DFT results

[HSE06 on r2SCAN geometries] amorphous In-Ga-Zn oxide (In:Ga:Zn = 1:2:1), O atom (bonded to 2 In and 2 Ga at 1.84 to 2.28 Å), defect-free, quenched sample 1 (remark: such values missed their lab check; a learned potential made the glass): oxygen-17 quadrupolar coupling C_Q = -1.95 MHz
[rev-vdW-DF2//r2SCAN+rVV10] InMe3 adsorbed on bare α-Al2O3(0001), coverage 0.73 per nm², reacted: split into InCH3 (on O) and 2 × CH3 (on Al), 2 In-C bonds opened (remark: not checked against measurements; other products may be lower): reactive adsorption energy E_ads vs. gas-phase adsorbate (more negative = stronger binding) = -2.88 eV
[optB88-vdW//r2SCAN+rVV10] clean Mo(110) surface, tricarbonyl(trimethylenemethane)ruthenium adsorbed on a full inhibitor layer of acetic acid (bound by AcOH → C2H3O* + O* + ½ H2; 3.9 per nm²), less one molecule per cell,, 1.54 nm² cell (remark: not checked against measurements; it binds more strongly between the inhibitors): adsorption energy of the intact molecule, negative when bound = -0.49 eV
[HSE06-D3(BJ)//r2SCAN+rVV10] monoclinic ZrO2(-111), hydroxylated (4.5 bridging OH per nm²), reaction Ru(tmm)(CO)3 → Ru(tmm)(CO)2* + CO (Ru(tmm)(CO)3 = tricarbonyl(trimethylenemethane)ruthenium) at a full inhibitor layer of acetylacetone (enol) (bound by Hacac + OH* → C5H7O2* + H2O; 3.0 per nm²), 1.33 nm² cell (remark: not checked against measurements; from a constrained structure, not a true saddle): apparent activation energy relative to the separated reactants = 3.70 eV, E_a from the adsorbed state = 4.20 eV, shift of the transition-state energy by the inhibitor, inhibited less uninhibited surface, each at its best site = 2.99 eV
[r2SCAN meta-GGA] amorphous InGaZnO4 (cooled at 3 K/ps), Zn atom (bonded to 4 O; 3.31 Å from the defect) at an O vacancy (charge +2; the missing O was bonded to 2 Ga and 1 Zn; nearest metals Ga at 1.9 Å, Zn at 1.9 Å, Ga at 2.0 Å, Zn at 3.2 Å and Zn at 3.3 Å) (remark: such values missed their lab check; a learned potential made the glass): ⁶⁷Zn quadrupolar coupling constant C_Q = 30.7 MHz, quadrupole asymmetry parameter η = 0.58
[r2SCAN meta-GGA] baddeleyite-type hafnium oxide, tantalum at an interstitial site, charge -1: Bader charge of one O atom 2.1 Å from the defect center = -1.31 e, avg. Bader charge (3 O sites, 2.2 Å from defect center) = -1.33 e, avg. Bader charge (2 O sites, 2.3 Å from defect center) = -1.35 e, partial charge q from Bader analysis of one Hf atom 2.6 Å away from the defect center, the lower in signed value of 2 types there = 2.24 e, net Bader charge of one hafnium atom located 2.6 Å from the center of the defect, for the higher-valued of 2 kinds of site there = 2.32 e, partial charge q from Bader analysis of one Hf atom 2.8 Å away from the defect center, the lower in signed value of 2 types there = 2.38 e
[DFT (PBEsol)] In4/Ru(0001), lowest form found, unreacted with the surface (remark: the same calculation in r2SCAN+rVV10 missed its lab check; a larger cell may hold a lower, longer shape): energy gain per atom on clustering of isolated adatoms (positive if clustering is favorable) = 0.11 eV, E_detach (one atom to an isolated adatom) = 0.11 eV, E_b = (E_slab + n E_atom − E_cluster/slab)/n = 3.62 eV, energy to split into supported clusters of 2 and 2 atoms = 0.32 eV
[DFT (PBEsol)] wurtzite Al0.75Sc0.25N with Ca on 8.33% of the cation sites and Hf on 8.33% of the cation sites, stress-free, one quasi-random Al28Sc12Hf4Ca4N48 cell (remark: not checked against measurements): a-axis lattice parameter = 3.340 Å, lattice parameter c = 4.990 Å
[rev-vdW-DF2] SiO2(101) (α-cristobalite, 4.9 single silanols/nm²), band of the bend of OH bonded to Hf (mixed with the torsion of OH bonded to Si; Hf-O stretch of OH bonded to Hf; one mode per cell) at the reacting site after the step Hf-O-H* + ZrCl4 → Hf-O-ZrCl3* + HCl (earlier: HfCl4 binds at O-H and loses Cl as HCl, then H2O replaces the grafted group's Cl with OH, releasing HCl (three times)), 1.6 nm² cell (remark: such values missed their lab check in r2SCAN+rVV10; the product may have lower forms): harmonic vibrational wavenumber ν̃ = 468 cm^-1
[PBEsol on r2SCAN+rVV10 geometries] self-standing TiO2(001) film of 6 cationic layers derived from the bulk brookite structure, indexed on a 9.2 × 5.4 × 5.1 Å cell, with 2 × (O replaced by NH) on each face per 50 Å² cell (remark: not checked against measurements; these methods wrongly put other TiO2 phases below rutile): energy relative to the bulk rutile (P42/mnm) phase and free NH3 and H2O at 0 K = 374.2 meV per cation, relative energy of the corresponding bulk phase (bulk rutile, P42/mnm, taken as zero) = -41.9 meV per cation
[r2SCAN+rVV10//rev-vdW-DF2] the reaction SiH2SiH2* → 2 SiH2* on Si-terminated Mo3Si(110) (remark: the same calculation in rev-vdW-DF2 missed its lab check; a lower path, on which other bonds change too, may exist): activation energy from the adsorbed reactant = 0.87 eV
[r2SCAN+rVV10] F-Si(100) surface (2×1, 1 F on each dimer atom), etch step F2(g) → F (on a further Si) + F (on the site's neighbour Si and the site's own Sn), with the surface's Si-Sn (the named bond) parted (the first reaction of F2 near the Sn-Si back bond of (*Si)2SnF2; once the site has reacted with 1 F2; Sn in place of the reacting Si atom), 1.18 nm² cell: change Δp in the outward component of the cell's electric dipole moment from the starting surface to the final state with products adsorbed = 0.09 e Å